We ran DFT (r2SCAN) on Fe6GaGe (P4/mmm) and found that its atomic volume is 12.1 Å³/atom.